First-principles data

Calculations on the aqueous conversion of [WOF2(OH)2]⁻ (distorted trigonal bipyramidal, doublet) to [WOF2(OH)2(H2O)]⁻ (octahedral, doublet) (water in the balanced reaction taken as liquid) with ωB97M-V/SMD//B3LYP-D4 with no outer waters (remark: not checked against measurements) yield a standard Gibbs energy change at 25 °C of 1.7 kJ/mol.
With DFT-r2SCAN, we obtain for Cd-doped GaAlAs₂ (P-4m2, 6.25% of Ga sites substituted, 6.8×10²⁰ cm⁻³) (ordered alloy, neutral dopants in a periodic supercell, undoped r2SCAN lattice parameters, -42m site symmetry) (remark: not checked against measurements) a mean nearest-neighbor distance of Cd of 2.591 Å, a displacement of Cd from the lattice site of 0.00 Å and a mean nearest-neighbor distance of the replaced atom in the undoped host of 2.460 Å.
Calculations on the band of the umbrella of CH3 bonded to Sn (2 modes per cell) at the reacting site after the step O-SnMe3* + H2O → O-SnMe2(OH)* + CH4 (earlier: SnMe4 binds at O-H and loses Me as CH4) on amorphous InGaZnO₄ slab bearing 6.9 OH per square nanometer of surface (1.2 nm² surface cell) with DFT-PBEsol (remark: not checked against measurements; one small patch, and a learned potential made the glass; another conformer than in r2SCAN+rVV10; the product may have lower forms) yield an infrared intensity (per cell, field normal to the surface) of 1.5 km/mol.
With r2SCAN with a full core hole, we obtain for an O atom (of a hydroxyl; neighbours Ga at 1.95 Å (which has 4 O), Ga at 2.24 Å (5 O), In at 2.24 Å (6 O); H at 0.995 Å; 0.99 Å from the defect) at interstitial H (charge +1; as a hydroxyl; nearest metals Ga at 2.4 Å, Ga at 2.5 Å, Ga at 2.6 Å, In at 2.8 Å and Ga at 2.8 Å) in amorphous In-Ga mixed oxide with a molar In-to-Ga ratio of 1:5 (remark: such values missed their lab check; a learned potential made the glass) a shift of the onset of the O K-edge absorption (relative to the same atom without the defect) of 1.99 eV and a shift of the centroid of the O K-edge absorption (relative to the same atom without the defect) of 1.25 eV.
Calculations on Te on Si's site next to Te on Si's site in diamond cubic Si (Fd-3m) (charge 0, atom: Te with 6 Si at 2.58 to 3.30 Å and 1 Te at 3.32 Å, part of the defect) with r2SCAN ΔSCF (remark: such values missed their lab check, which had only other elements; one k-point can split like atoms by about 0.3 eV) yield an initial-state part of the Te 3d shift (relative to Te on Si's site at charge +2) of -1.97 eV.
Calculations on interstitial Ag in Cu2O (Pn-3m) with DFT-HSE06 (remark: this charge state isn't settled) yield a distance from the Ag atom to its nearest neighbour, Cu (charge -1) of 2.43 Å.
With PBEsol + transition-state theory with r2SCAN vibrations, we obtain for Ir vacancy in IrSi (Pnma) (remark: the same calculation in r2SCAN missed its lab check on diffusion in compounds; the perfect crystal would probably distort at 0 K; a lower path may exist; the crystal distorts easily, so it may depend on the cell; an unusually small prefactor, for which the harmonic approximation is untested) a log10 of the defect's own diffusion coefficient in cm²/s at 300 °C (along c) of -29.2.
Calculations on F_O-Hf_Y in cubic Y₂O₃ (Ia-3, no. 206) (charge -1, spin 1/2, on the Y site with 6 O at a mean 2.28 Å, about C1 symmetry, nucleus: Y with 6 O at 2.24 to 2.38 Å, 3.71 Å from the atom with the most spin) with DFT-HSE06 yield a net spin on the atom (in its Voronoi cell) of 0.133 electrons, a net s spin on the atom (in its PAW sphere) of 0.005 electrons, a net p spin on the atom (in its PAW sphere) of 0.021 electrons, a net d spin on the atom (in its PAW sphere) of 0.061 electrons and a net f spin on the atom (in its PAW sphere) of 0.005 electrons.
With DFT-r2SCAN, we obtain for dissolved Rh in ZrC (Fm-3m) (rich limits set by the pure elements or spontaneous vacancies, ignoring other compounds) (remark: this method missed its lab check) an equilibrium activation energy of diffusion by C vacancies, from its most stable site (Zr-rich) of 2.48 eV and an equilibrium activation energy of diffusion by C vacancies, from its most stable site (C-rich) of 5.45 eV.
With HSE06 on r2SCAN geometries, we obtain for the perfect 0° (screw) dislocation in cubic AlAs (F-43m, no. 216) (b = 1/2⟨110⟩, line direction ⟨110⟩, lowest-energy core found, periodic dislocation dipole, core separation 19 Å) (remark: this method missed its lab check) a highest filled level above the bulk valence band (over both cores, with a bulk gap of 2.09 eV) of 0.61 eV and a lowest empty level above the bulk valence band (over both cores, with a bulk gap of 2.09 eV) of 1.95 eV.
Calculations on Be_Zr in cubic ZrN (Fm-3m, no. 225) with optB86b-vdW on r2SCAN geometries (remark: not checked against measurements) yield a solution energy (against bulk Be and bulk Zr) of 3.11 eV.
With r2SCAN+rVV10, we obtain for orthorhombic antipolar HfO₂ (space group No. 61, Pbca) containing lithium on 6.25% of its cation sites and charge-balancing oxygen vacancies on 4.69% of its O sites (stress-free, Hf₃₀Li₂O₆₁ SQS supercell, one configuration) (remark: not checked against measurements) an energy relative to the polar Pca21 phase of -9.7 meV per formula unit.
With DFT-r2SCAN, we obtain for an In atom (bonded to 4 O; to 5 O without the defect; 2.29 Å from the defect) at interstitial H (charge -1; as a hydroxyl; nearest metals In at 2.3 Å, Zn at 2.3 Å, Zn at 2.6 Å, In at 2.7 Å and In at 2.8 Å) in amorphous 3:1:1 indium-gallium-zinc oxide (remark: not checked against measurements; a learned potential made the glass; it may ionize in a larger cell; metals trap two of the electrons, and in HSE06 such forms are almost never as stable as charge +1; without the cell's charged background, about 0.2 eV higher per unit of positive charge; with the core hole its sign may differ) an initial-state In 1s binding-energy shift (relative to its element's mean in the defect-free film) of 0.73 eV and an initial-state In 1s binding-energy shift (relative to the same atom without the defect) of 0.30 eV.
Calculations on an O atom (bonded to 2 In and 1 Ga; 3.66 Å from the defect) at an O vacancy (charge +2; the missing O was bonded to 3 In and 1 Ga; nearest metals Ga at 1.8 Å, In at 2.1 Å, In at 2.1 Å, In at 2.6 Å and Ga at 3.8 Å) in amorphous In-Ga mixed oxide with a molar In-to-Ga ratio of 2:1 with LAK on r2SCAN geometries (remark: such values missed their lab check; a learned potential made the glass; includes a lasting rearrangement of the glass) yield a quadrupole coupling C_Q of ¹⁷O of 5.05 MHz.
Calculations on acid hydrolysis of the Mo–O bond in the MoO₃ cluster model MoO₂(OH)-OMoO₂OH by aqueous H₃O⁺ (hydrolytic pathway, 1 M etchant, 3 added explicit waters) with r2SCAN-D4/SMD//B3LYP-D4 (remark: this method missed its lab check; the change with temperature is unreliable; the metal has fewer neighbors than in many solids, so may react far more easily than its film; the metal may hold too few waters; ωB97M-V's barriers on metals are below measured ones; forms with a further bridge, which can be much lower, were left out) yield a log10 of the Eyring rate per bond in s⁻¹ (80 °C, 1 mol/L of etchant) of 3.0 and a log10 of the Eyring rate per bond in s⁻¹ (160 °C, 1 mol/L of etchant) of 2.8.
Calculations on the elementary step N(CH₃)₃* → CH₃N(CH₂)CH₃* + H* at the Al/Ru-terminated (110) surface of RuAl with rev-vdW-DF2 yield a C-H distance in the transition state (breaking bond) of 1.50 Å, a magnitude of the transition state's imaginary frequency (rigid slab) of 915 cm-1, a net Bader charge on the adsorbate in the transition state of -0.12 e and a zero-point correction to the forward barrier of -0.16 eV.
Calculations on the (7 11 9) free surface of cubic TiN (Fm-3m, no. 225) (stepped N-terminated (111), no reconstruction, most stable PBEsol step termination at mid-range μ, minimum coordination 3 on N, ΔN_N = −1 per period vs. bulk and terraces) with LDA on rescaled PBEsol geometries (remark: not checked against measurements) yield a work function of 5.96 eV.
With r2SCAN+rVV10, we obtain for orthorhombic antipolar HfO₂ (space group No. 61, Pbca) containing strontium on 6.25% of its cation sites and charge-balancing oxygen vacancies on 3.12% of its O sites (on a (001) polar-phase template at -2% epitaxial strain, in its own energetically favored orientation, one Hf₃₀Sr₂O₆₂ quasirandom configuration) (remark: not checked against measurements) an energy relative to the polar Pca21 film of -58.2 meV per formula unit.
With HISS, we obtain for the F-decorated V_N near the interface of h-BN on 1L WSe₂ (1.9 Å into the h-BN from interface 1) (remark: one site in one model; shallow levels aren't counted; includes a wider rearrangement of the stack; its depth differs with its charge) a stable charge with the Fermi level at the VBM of monolayer WSe2 of 2 e and a stable charge with the Fermi level at the CBM of monolayer WSe2 of 0.00 e.
With r2SCAN+rVV10, we obtain for the reaction Si-O + HF → Si-F + H-O of one molecule with one Si-O bond in Y₂Si₂O₇ with an amorphous structure (one 1.58 Å Si–O bond chosen for a low transition state, attacked Si bonded to 4 O, leaving O bonded to 1 Si and 2 Y at 99° and 158° to the bond, in the product) (remark: a learned potential made the glass; other bonds change too; the molecule splits at another bond first; the attacked bond doesn't fully break) a distance from the attacked Si to the leaving O of 1.71 Å, a distance from the attacked Si to the molecule's F of 1.73 Å, a distance from the molecule's F to the transferred H of 2.25 Å and a distance from the leaving O to the transferred H of 0.99 Å.
Calculations on a Zn atom (bonded to 5 O; 3.43 Å from the defect) at an O vacancy holding one H (charge -1; as H on metal; the missing O was bonded to 3 In and 1 Zn; nearest metals In at 2.0 Å, In at 2.0 Å, Zn at 2.3 Å, In at 2.5 Å and In at 3.7 Å) in amorphous 5:1:3 indium-gallium-zinc oxide with DFT-r2SCAN (remark: not checked against measurements; a learned potential made the glass; it may ionize in a larger cell; metals trap two of the electrons, and in HSE06 such forms are almost never as stable as charge +1; without the cell's charged background, about 0.2 eV higher per unit of positive charge; with the core hole its sign may differ) yield an initial-state Zn 1s binding-energy shift (relative to its element's mean in the defect-free film) of -0.57 eV and an initial-state Zn 1s binding-energy shift (relative to the same atom without the defect) of -0.01 eV.
With LAK, we obtain for orthorhombic LiIr₃ (Imm2, no. 44) (remark: not checked against measurements) a ballistic conductance per area (across the (111) plane) of 1.08 ×10¹⁵ S/m² and a ballistic conductance per area (mean over all planes) of 0.955 ×10¹⁵ S/m².
Calculations on CH₃OH* → CH₃O* + H* on Mo(110) precovered with 7.1 CO/nm² (supercell area of 1.12 nm²) with r2SCAN+rVV10//rev-vdW-DF2 (remark: not checked against measurements) yield a reaction energy (each species adsorbed separately) of -1.22 eV.
With RPBE ΔSCF on r2SCAN+rVV10 geometries, we obtain for a surface Ni atom (bonded to 4 Si, and to Cl of the adsorbate; 0.2 Å above the adsorbate-free surface's top heavy atom) beside intact adsorbed AlMeCl2 on bare NiSi(010), in the setting Pnma, whose b is the shortest axis (coverage 0.89 per nm²) (remark: its lab check passed, but had no case like this; the thin slab distorts; the surface is metastable, as it has a lower form; its calibration, in a metal, may not carry over; at best metastable, as a reacted form is lower) a core-level Ni 2p3/2 binding energy (from the Fermi level, calibrated to one measured line) of 852.85 eV.